Calculated properties

InTiHfN [P-3m1, trigonal], (11-20) slab, thickness t = 7.9 Å by r²SCAN → γ_surf 1.8 J/m^2
Heusler AlRu2Nb, Cr_Al center, 1 of 8 replaced by LDA (remark: doubtful: it includes the strain energy of another functional's geometry) → energy of substitution 2.9 eV
GaB2P2Sb [P3m1, trigonal], (11-20) slab, thickness t = 7.2 Å by HSEsol → CBM depth below vacuum 4.4 eV
BaSnS3 [Pnma], (010) surface, 7.9 Å film by HSEsol → calculated lowest direct bandgap 2.382 eV
FePt4Ni3 [I4/mmm], (100) surface, 9.5 Å film by r²SCAN → nearest-neighbor distance averaged over all atoms 2.582 Å, geometric slab thickness excluding atomic radii 7.684 Å, minimum distance between any two atoms 2.543 Å
ScSrP [P4/nmm, tetragonal], (100) slab, thickness t = 22.9 Å by HSE → calculated energy gap 0.0 eV
Al3Zn3Hf [R-3m, rhombohedral] by r2SCAN+SOC → DOS within ~0.4 eV of E_F 0.315 states/eV per atom
YSrSe2F [P4/nmm, tetragonal], (100) slab, thickness t = 8.1 Å by mBEEF (remark: doubtful: it includes the strain energy of another functional's geometry) → γ_surf 0.7 J/m^2
SrB2PbS6 [P-1] by GGA-PBEsol → cell parameter a 6.165 Å, b-axis lattice constant 6.176 Å, unit cell dimension c 7.939 Å, density 3.605 g/cm³, nearest-neighbor distance averaged over all atoms 2.006 Å, average distance from Pb to its 6 nearest neighbors 2.707 Å
Zn6CdMgO8 [Pm, monoclinic], neutral V_Zn center (site 1 of 6), 32-atom supercell by HSE → calculated widest band gap in the vicinity of the Fermi level 1.484 eV, calculated gap between the highest occupied and lowest unoccupied levels 0.356 eV, net magnetic moment of the simulation cell (spin only) 2 μ_B, max. atomic spin moment m_s 0.510 μ_B
K3OBr [P4/mbm, tetragonal], (101) slab, thickness t = 10.6 Å by r²SCAN → γ_surf 0.4 J/m^2
InSc6YN8 [R3m, rhombohedral] by r²SCAN → calculated widest band gap in the vicinity of the Fermi level 0.609 eV, calculated gap between the highest occupied and lowest unoccupied levels 0.609 eV